Simulation summary

NbW2Mo2 (Fmmm)
functional: MACE-MPA-0 (machine-learned potential)
enthalpy of formation: -0.1 eV atom⁻¹

Hf2TaNbC4 (C2/m)
functional: PET-OMat-S (machine-learned potential)
enthalpy of formation: -0.8 eV atom⁻¹

Au2Cu (P-3m1)
functional: DFT (PBEsol)
enthalpy of formation: 0.0 eV atom⁻¹

rhombohedral KNaNb2O6 (R3, #146)
functional: SevenNet-l3i5 (machine-learned potential)
enthalpy of formation: -2.4 eV atom⁻¹

rhombohedral Zn2PBr (R3m, #160), 2D form, 1 monolayer
functional: PET-OMAD-S+D3(BJ) (machine-learned potential)
enthalpy of formation: -0.3 eV atom⁻¹

trigonal GeSi2C2Sn (P3m1, #156)
functional: DFT (PBE)
remark: doubtful: it includes the strain energy of another functional's geometry
enthalpy of formation: 0.4 eV atom⁻¹

trigonal Cd3Hg3S5Se (P3m1, #156)
functional: SevenNet-0 (machine-learned potential)
enthalpy of formation: -0.4 eV atom⁻¹

rhombohedral HfTi4N5 (R-3m, #166)
functional: LAK
remark: doubtful: it includes the strain energy of another functional's geometry
enthalpy of formation: -1.8 eV atom⁻¹